HSE06 predicts that Zn<sub>4</sub>GeO<sub>6</sub> in #122 has a magnetic moment of 0.00 μB/atom.